DFT results

Task: estimate the r2SCAN result for TaNb2SiC4 (P3m1) (P3m1 site ordering, fraction of unlike pairs = 10%).
Answer: cell volume per atom 13.2 A^3/atom

Q: What does PET-OMat-S (machine-learned potential) give for ordered Sr3Al0.5Ga0.5O (P4/mmm) (P4/mmm site ordering, fraction of unlike pairs = 67%)?
A: The cell volume per atom is 27.6 A^3/atom.

Q: What does PBEsol give for Ir6LiAl5 (Cmmm) (+1% uniaxial strain parallel to [001])?
A: The cell volume per atom is 13.2 A^3/atom.

Q: What does PET-OMAD-S (machine-learned potential) give for Na5AgAs2S8 (Pm) (+0.75% uniaxial strain along [010])?
A: The cell volume per atom is 25.5 A^3/atom.

Q: What does r2SCAN give for Si2CGe (Cmm2) (+1% uniaxial strain parallel to [001])?
A: The cell volume per atom is 15.1 A^3/atom.

Q: What does PBEsol give for Hf3NbN4 (Pmmm)?
A: The cell volume per atom is 11.1 A^3/atom.

Q: What does r2SCAN give for NiSiP2 (Ima2)?
A: The cell volume per atom is 16.7 A^3/atom.

Q: What does r2SCAN give for FeIr4In3 (P4/mmm) (biaxial ε_∥ = -1.2%, (001) plane)?
A: The cell volume per atom is 15.9 A^3/atom.